Computed values

With PBEsol, we obtain for Ni replacing Pt (NiPt) in tetragonal Ba2Ga4PtZn3 [P-4m2] (on 1 of 4 sublattice sites) a density of states within about 0.4 eV of the Fermi energy of 0.514 states/eV per atom.